HSE06 gives La4O4TeS (Cmmm, orthorhombic) (+1.6% biaxial strain in the (100) plane, other dimensions held) a computed smallest direct gap of 3.322 eV.
r²SCAN gives In3AlP3As (Amm2) (+2.4% biaxial strain in the (010) plane) a computed smallest direct gap of 0.966 eV.
rev-vdW-DF2 gives Sr3AsSb (Pmmn, orthorhombic) a computed smallest direct gap of 0.993 eV.
When SnO2 (P42/mnm) is measured, the band gap is 3.5 eV (n-type electrode). HSE06 gives rutile SnO2 (P42/mnm, tetragonal) (-0.75% biaxial strain in the (100) plane) a computed smallest direct gap of 2.888 eV.
HSEsol gives Zr2CaTeO8 (Cmmm, orthorhombic) (+3% biaxial strain in the (001) plane, other dimensions held) a computed smallest direct gap of 4.051 eV, an energy relative to the unstrained cell of 27.78 meV/atom and a mean in-plane stress, positive in tension of 11.06 GPa.
DD-PBE0+SOC gives Rb2LiAlF6 (P-3m1) (-3% biaxial strain in the (11-20) plane, other dimensions held) a computed smallest direct gap of 13.38 eV.
HSE06 predicts that Sn2PbSrO6 (R3, rhombohedral) (+0.8% uniaxial strain along [0001]) has a computed smallest direct gap of 3.924 eV.
HSE06 gives Ta2Nb2AsN3 (Pmm2) (-1.6% biaxial strain in the (001) plane) a computed smallest direct gap of 0.807 eV, an energy relative to the unstrained cell of 12.86 meV/atom and a mean in-plane stress, positive in tension of -10.76 GPa.
HSE06 gives Ra2MgCaSe4 (P2/m) (on the lattice of Ba2MgCaSe4) a computed smallest direct gap of 2.606 eV.
PBEsol predicts that SrBa2As2 (P-3m1, trigonal) has a computed smallest direct gap of 0.546 eV.
HSE06+D3 gives ZrAs2O6F2 (P-3m1, trigonal) a computed smallest direct gap of 5.872 eV.
HISS gives HgCuInSiS4 (I-4, tetragonal) (on the lattice of AgCuHgSiS4) (remark: doubtful) a computed smallest direct gap of 1.335 eV.
LDA+SOC predicts that Al2TeSe4 (I4/m, tetragonal) (at 1.5 GPa) has a computed smallest direct gap of 1.608 eV.
HSE06 gives CdMg5Te6 (P31m, trigonal) a computed smallest direct gap of 2.946 eV.
HSE06 predicts that AuSrSF (P4/nmm, tetragonal) has a computed smallest direct gap of 1.333 eV and a hole mass (harmonic mean over directions) of 0.850 m_e.
r²SCAN predicts that ordered Cs1.5Rb0.5S (P-4m2, tetragonal) (at 1.5 GPa) has a computed smallest direct gap of 2.473 eV.